MgLa2Ni3Sb4 (P-4m2, tetragonal), neutral Ni antisite on the Sb site (Ni(Sb)) (site 3 of 3), supercell size: 30 atoms by HSE06 → N(E) within ~0.4 eV of E_F 0.299 states/eV per atom
BaAg2Sb2 (Cmme, orthorhombic), La at the Ba position (La(Ba)), substitution level 1/6 by PBEsol → N(E) within ~0.4 eV of E_F 0.267 states/eV per atom
La3Ag3Zn8 (C2/m, monoclinic), Ba at the La position (Ba(La)) (site 1 of 2), substitution level 1/6 by PBEsol → N(E) within ~0.4 eV of E_F 0.528 states/eV per atom
ZrPt2S2Se4 (P3m1, trigonal) by LDA → N(E) within ~0.4 eV of E_F 0.180 states/eV per atom
B1 USb by PBEsol → N(E) within ~0.4 eV of E_F 3.348 states/eV per atom, spin polarization near the Fermi level 82.62 %, largest local spin magnetic moment μ_spin 2.232 μ_B; vs expt.: ordered moment = 2.82 μB (NaCl type, for U, extrapolated to 0 K, neutron diffraction)
TiS (P-6m2, hexagonal) by r2SCAN+rVV10 → N(E) within ~0.4 eV of E_F 0.261 states/eV per atom
SrPdAg (Imma, orthorhombic) by HSE06 → N(E) within ~0.4 eV of E_F 0.264 states/eV per atom, shear modulus (VRH average) 24.53 GPa, aggregate Young's modulus Y (VRH) 64.93 GPa, Hill-averaged Poisson ratio 0.323, longitudinal wave speed c_L in a polycrystal 3.539 km s⁻¹, transverse acoustic velocity v_T in polycrystalline form 1.808 km s⁻¹
SnSTe (Imma, orthorhombic), neutral Te-site vacancy (V(Te)), supercell size: 36 atoms by HSE06 → N(E) within ~0.4 eV of E_F 0.175 states/eV per atom
MgZr5In6 (P-1), Sc substituting for Zr (next to 8 In, 1 Mg and 3 Zr), 1 in 10 by HSE06 → N(E) within ~0.4 eV of E_F 0.443 states/eV per atom
L12 Ni3Fe, Zr at the Fe position (Zr(Fe)), substitution level 1/8 by HSE06 → N(E) within ~0.4 eV of E_F 0.223 states/eV per atom, spin polarization near the Fermi level -8.08 %, total spin moment per cell 39.2 μ_B, largest local spin magnetic moment μ_spin 3.559 μ_B
Ir3PtGe4 (Pm, monoclinic), Al at the Ge position (Al(Ge)) (next to 4 Ir and 2 Pt), substitution level 1/16 by BEEF-vdW → N(E) within ~0.4 eV of E_F 0.390 states/eV per atom
Ta5NbC3 (P3m1), Mo substituting for Ta (site 4 of 5), 1 in 20 by PBEsol → N(E) within ~0.4 eV of E_F 0.332 states/eV per atom
Cu2In3Ga (P-4m2), Ag substituting for In (site 2 of 3), 1 in 12 by PBEsol → N(E) within ~0.4 eV of E_F 0.334 states/eV per atom
Zr2PdNiCu2In2 (P-4m2), Ag substituting for Ni, 1 in 4 by HSE06 → N(E) within ~0.4 eV of E_F 0.264 states/eV per atom
Ta4FePt (P4/mcc, tetragonal) by r2SCAN → N(E) within ~0.4 eV of E_F 0.865 states/eV per atom
Co3Te4 (R-3m, rhombohedral), neutral Te-site vacancy (V(Te)) (site 2 of 2), supercell size: 28 atoms by r2SCAN+rVV10 → N(E) within ~0.4 eV of E_F 0.631 states/eV per atom, spin polarization near the Fermi level -21.33 %, total spin moment per cell 12.35 μ_B, largest local spin magnetic moment μ_spin 1.893 μ_B